First-principles data

Q: What does r²SCAN+rVV10 with HSE06 band edges give for P-4m2 AlInP2(112) [zincblende (110)] on I4mm BaSrTi2O6(100) [perovskite (110)]?
A: The valence offset (film less substrate) is 3.04 eV and the conduction offset (film less substrate) is 1.93 eV.

Q: What does r²SCAN+rVV10 with HSE06 band edges give for trigonal HfSe2(0001) covered by orthorhombic ScAlN2(010) [wurtzite (10-10)]?
A: The valence offset (film less substrate) is -0.197 eV and the conduction offset (film less substrate) is 3.01 eV.

Q: What does r²SCAN+rVV10 with HSE06 band edges give for hexagonal ZnS(10-10) [4H polytype] covered by tetragonal BaTiO3(100)?
A: The valence offset (film less substrate) is 0.415 eV and the conduction offset (film less substrate) is 0.257 eV.

Q: What does r²SCAN+rVV10 with HSE06 band edges give for trigonal La2O3(0001) covered by trigonal AgScSe2(10-10), coincidence cell 2?
A: The valence offset (film less substrate) is 2.24 eV and the conduction offset (film less substrate) is -1.68 eV.

Q: What does r²SCAN+rVV10 with HSE06 band edges give for orthorhombic LiB3O5(100) covered by monoclinic Ba2TiO4(10-1)?
A: The valence offset (film less substrate) is 1.13 eV and the conduction offset (film less substrate) is -1.52 eV.

Q: What does r²SCAN+rVV10 with HSE06 band edges give for P63mc CdS(0001)A on R-3c Al2O3(0001)?
A: The valence offset (film less substrate) is 1.34 eV and the conduction offset (film less substrate) is -4.67 eV.

Task: estimate the r²SCAN+rVV10 with HSE06 band edges result for cubic BaSnO3(100) covered by cubic TiNiSn(110), coincidence cell 3.
Answer: valence offset (film less substrate) 2.70 eV and conduction offset (film less substrate) 0.712 eV

Task: estimate the r²SCAN+rVV10 with HSE06 band edges result for hexagonal CuAlO2(11-20) covered by rhombohedral CaCO3(10-11).
Answer: valence offset (film less substrate) -2.66 eV and conduction offset (film less substrate) 0.973 eV

Q: What does r²SCAN+rVV10 with HSE06 band edges give for P-4m2 AlInAs2(112) [zincblende (110)] on Fd-3m Ge(100), fit 4?
A: The valence offset (film less substrate) is -0.612 eV and the conduction offset (film less substrate) is 0.115 eV.

Q: What does r²SCAN+rVV10 with HSE06 band edges give for orthorhombic LaYO3(100) covered by tetragonal GeO2(100)?
A: The valence offset (film less substrate) is -0.280 eV and the conduction offset (film less substrate) is -2.89 eV.

Task: estimate the r²SCAN+rVV10 with HSE06 band edges result for orthorhombic La3TaO7(001) covered by yellow TlI(001).
Answer: valence offset (film less substrate) 1.21 eV and conduction offset (film less substrate) -1.46 eV

Q: What does r²SCAN+rVV10 with HSE06 band edges give for cubic Mg2Si(110) covered by cubic CdTe(110)?
A: The valence offset (film less substrate) is -0.860 eV and the conduction offset (film less substrate) is -0.107 eV.

Task: estimate the r²SCAN+rVV10 with HSE06 band edges result for zircon-type HfSiO4(101) covered by rhombohedral RbNdSe2(10-14) (remark: 4f levels left out).
Answer: valence offset (film less substrate) 2.91 eV and conduction offset (film less substrate) -1.87 eV

Q: What does r²SCAN+rVV10 with HSE06 band edges give for hexagonal WSe2(0001) covered by cubic CeO2(111)?
A: The valence offset (film less substrate) is -2.09 eV and the conduction offset (film less substrate) is -0.0306 eV.

Q: What does r²SCAN+rVV10 with HSE06 band edges give for cubic ZnSe(110) covered by cubic perovskite KTaO3(110)?
A: The valence offset (film less substrate) is -3.36 eV and the conduction offset (film less substrate) is -2.28 eV.

Q: What does r²SCAN+rVV10 with HSE06 band edges give for P63mc ZnS(10-10) [4H polytype] on I4/mcm SrS2(100)?
A: The valence offset (film less substrate) is -1.37 eV and the conduction offset (film less substrate) is -0.307 eV.